DFT results

We ran MS2 on Sn<sub>7</sub>Ge<sub>4</sub>C (space group P3m1, trigonal) and found that its electronic density of states near the Fermi level (within about 0.4 eV) is 0.190 states/eV per atom.
We ran MS-B86bl on Na2Sb2SeS3 (space group R-3m) (remark: doubtful: it includes the strain energy of another functional's geometry) and found that its enthalpy of formation is -0.59 eV/atom.
When BeCu2GeS4 (space group I-4) (-1% biaxial strain in the (001) plane) is calculated with GW (G0W0 from r²SCAN), the calculated smallest direct gap is 2.169 eV and the median photon energy of the optical transitions is 6.348 eV.
When a 2D slab of CdBr<sub>2</sub> is calculated with BLYP, the ionization potential is 7.21 eV.